Simulation summary

[HSE06 hybrid DFT] trigonal CsKCd2P2 (11-20) (#164), 4.4 Å thick layer: conduction band minimum below the vacuum level = 1.04 eV
[DFT (PBEsol)] TaNiGa, (110) film, about 12 Å thick, with Sn for the outermost Ga: work function = 4.17 eV
[HISS] hexagonal Ta2PdAl3 (10-10) (#194), 8.9 Å thick layer: work function = 4.27 eV
[HISS] hexagonal VRu3 (0001) (#194), 8.4 Å thick layer: work function = 4.51 eV
[DFT (PBEsol)] IrRh2CoAl4 (R-3m) (remark: without LO-TO splitting): highest phonon wavenumber at q = 0 (without LO–TO splitting) = 362 cm⁻¹
[DFT (PBEsol)] orthorhombic La2InGe (#38): density of electronic states g(E) within roughly 0.2 eV on either side of the Fermi level = 1.028 states/eV per atom, avg. Fermi velocity vF = 2.240 10⁵ m/s
[HSE06 hybrid DFT] tetragonal Ag2CdSiSe4 (#121): theoretical width of the largest electronic gap close to EF = 1.384 eV, theoretical energy separation between the highest filled and lowest empty states = 1.384 eV
[SevenNet-0 (machine-learned potential)] Ag4Zn2SnSiO8 (P1): speed of sound (shear waves, polycrystal) = 1.708 km s⁻¹, Debye temperature derived from elastic moduli = 235.9 K
[DFT (PBEsol)] orthorhombic VCrFe10Pd4 (#65) (remark: doubtful): E_f = 0.03 eV atom⁻¹
[PBEsol+DMFT] Mn2Ge (Fmmm): largest lasting magnetic moment of any d shell in the paramagnetic regime = 3.394 μ_B, maximum short-time (τ = 0) d-shell moment = 3.579 μ_B
[DFT-LDA] monoclinic Pb4Sn2S5Se (#6), As on the S site (site 1 of 5), 1/20 substitution (remark: doubtful): substitution energy E_sub = 1.38 eV
[HSE06 hybrid DFT] Au5Ag4In6 (Cm), Pb substituting for Ag (site 3 of 4), 1 in 12: substitution energy E_sub = -0.41 eV
[PET-OMat-S (machine-learned potential)] Ga3BNAs3 (Cm): V/N = 18.2 Å³ per atom
[r2SCAN meta-GGA] La2I5 (P21/m), (001) surface, 14.7 Å film: density of electronic states g(E) within roughly 0.2 eV on either side of the Fermi level = 0.617 states/eV per atom
[DFT (PBEsol)] hexagonal Y2Rh3Si (10-10) (#194), 9.5 Å thick layer: density of electronic states g(E) within roughly 0.2 eV on either side of the Fermi level = 0.705 states/eV per atom
[HLE16] monoclinic HfZrTiS6 (#8), isolated sheet, 2L: conduction band minimum below the vacuum level = 7.14 eV